{"formula": "VMoPtNi", "sg": "Pmmm", "case": "Nb substituting for V, 1 in 8", "xc": "SevenNet-l3i5 (machine-learned potential)", "substitution energy [eV]": -0.13}
{"formula": "Mg₂Rh₅GaB₂", "sg": "P4/mbm", "case": "Ga-site Zn, 1 in 4", "xc": "DFT-PBEsol", "substitution energy [eV]": 0.79}
{"formula": "ZrAu₂Ga", "sg": "Fm-3m", "xc": "DFT-PBEsol", "energy of formation [eV/atom]": -0.48}
{"formula": "Ti₂Ni", "sg": "Fd-3m", "case": "Ni-site Ag, 1 in 8", "xc": "r2SCAN+rVV10", "substitution energy [eV]": 1.38}
{"formula": "LaIr₂CoAl₄", "sg": "R-3m", "case": "neutral Al vacancy (4-fold site), 32-atom cell, from the pure elements", "xc": "DFT (LDA)", "remark": "doubtful: it includes the strain energy of another functional's geometry", "defect formation energy [eV]": 2.95}
{"formula": "SrLa₂Ag₂Al₇", "sg": "C2/m", "case": "neutral Ag vacancy, 36-atom cell, from the pure elements", "xc": "OFR2", "remark": "doubtful: it includes the strain energy of another functional's geometry", "defect formation energy [eV]": 1.01}
{"formula": "Sr₃TiFe₂O₉", "sg": "P-3m1", "xc": "DFT-r2SCAN", "lattice constant a [Å]": 5.454, "lattice constant c [Å]": 6.676}
{"formula": "Sc₅HfN₆", "sg": "C2/m", "case": "(010) face, 4.7 Å film", "xc": "DFT-HSE06", "work function [eV]": 2.53}